Simulation summary

HISS gives MgY2Te4 (C2/m) a computed energy band gap of 1.89 eV. DFT-PBEsol gives Sr8MgIn2 (Immm) an elastic-constant Debye temperature T$_{D}$ of 175.2 K. DFT-HSE06 gives Hf$_{3}$ZrCN$_{2}$ (R3m, no. 160) a near-Fermi-level density of states (DOS, window half-width ≈ 0.4 eV) of 0.382 states/eV per atom. MS-B86bl predicts that Cu2SnTe3 (Imm2) (remark: doubtful: it includes the strain energy of another functional's geometry) has a formation energy of -0.12 eV/atom. In the lab, Cu2SnTe3 (phase not stated) shows a formation enthalpy of -118.7 kJ/mol (298 K, EMF). DFT-r2SCAN gives Pb substituting for Sn in AgCu4Sn (F-43m) (1 in 4) a lattice parameter along the a axis of 7.006 Å, a ⟨d⟩ from the doped site to its 16 NNs of 2.966 Å and a per-atom volume change ΔV/V$_{0}$ of 1.259 %. DFT-r2SCAN predicts that the (11$\bar{2}$0) surface plane of Nb-V-Sn compound Nb$_{3}$V$_{4}$Sn$_{2}$ (P$\bar{3}$m1, no. 164) (6.7 Å slab) has a mean nearest-neighbour (NN) spacing of 2.594 Å, a distance between the top and bottom atomic planes of the slab of 4.686 Å and a separation of the closest pair of atoms of 2.419 Å. DFT-HSE06 predicts that the (010) surface plane of Mo-Ag compound Mo$_{3}$Ag (Cmmm, no. 65) (8.7 Å slab) has a computed energy band gap of 0.00 eV. HSEsol+SOC predicts that the (100) surface plane of Ir-Pt compound Ir$_{2}$Pt (I4/mmm, no. 139) (9.6 Å slab) has a work function φ of 5.11 eV. r²SCAN+D3(BJ) gives a La dopant on a Sr site (LaSr) in strontium rhodium arsenide SrRh$_{2}$As$_{2}$ (P2$_{1}$/c, no. 14) (sublattice concentration 1/8) (remark: doubtful: it includes the strain energy of another functional's geometry) a substitution energy E$_{sub}$ of -0.38 eV. DFT-PBEsol gives BaSrCa2Sb2O (I4mm) a formation energy of -1.70 eV/atom. DFT-r2SCAN predicts that Pt7Ni2 (P-31m) has a near-Fermi-level density of states (DOS, window half-width ≈ 0.2 eV) of 0.870 states/eV per atom, a DOS spin polarization near E$_{F}$ of -24.43 % and a highest spin moment of any atom of 1.224 μB. revTPSS gives a neutral Te monovacancy (VTe) (site 1 of 2) in cesium chromium telluride CsCrTe$_{2}$ (R3m, no. 160) (28-atom supercell, elemental reference states) (remark: doubtful: it includes the strain energy of another functional's geometry) a formation energy E$_{f}$ of 2.38 eV.